Calculated properties

InN, As at the N position (As_N), neutral, 1e20 defects/cm³, averaged over directions
functional: HSE06 (partly with r2SCAN force constants) + T-matrix and Boltzmann transport
remark: the same calculation in r2SCAN missed its lab check
lattice thermal conductivity (T = 300 K, boundary mean free path Λ_b = 20 nm): 10.1 W m-1 K-1
lattice thermal conductivity (T = 300 K, boundary mean free path Λ_b = 100 nm): 21.9 W m-1 K-1
lattice thermal conductivity (T = 300 K, boundary mean free path Λ_b = 1000 nm): 40.4 W m-1 K-1

reaction [Ga(C3H4N2)2(H2O)4]³⁺ ⇌ [Ga(C3H4N2)2(OH)(H2O)3]²⁺ + H⁺ in aqueous solution, ligand, in any protonation state: pyrazole
functional: PBE0-D3(BJ)/SMD//B3LYP-D4 with 12 explicit outer waters
remark: the same calculation in ωB97M-V/SMD missed its lab check; the method's mean absolute error on like measurements is 2.2 log units
acid ionization constant (pK_a) at 25 °C: 2.7

wurtzite AlN (space group P63mc), C on N's site next to S on N's site, charge 0, atom: C with 4 Al at 1.87 to 1.89 Å, part of the defect
functional: PBEsol ΔSCF on r2SCAN geometries
remark: such values missed their lab check
C 1s binding energy minus that of carbon substituting for nitrogen in charge state -1: 0.56 eV

SiY (space group Cmcm, no. 63), randomly placed Si vacancies, 6.2 per 100 lattice sites, or 12% of the Si sites, begun with parallel moments, atoms at rest, averaged over directions, two spin channels in parallel
functional: PBEsol + Kubo-Greenwood
remark: spin mixing could raise it; relaxed without spin
residual resistivity ρ_0: 137 μΩ-cm
concentration-normalised residual resistivity of the defects: 22 μΩ cm per % of sites